formula; space group; system; functional; remark; substitution energy [eV]
silver indium selenide; #166; Te_{Se} defect, substitution level 1/26; HSE06; doubtful: it includes the strain energy of another functional's geometry; 0.48
InNi₅Te; #123; I_{Te} defect, substitution level 1/4; LDA; doubtful: it includes the strain energy of another functional's geometry; 1.01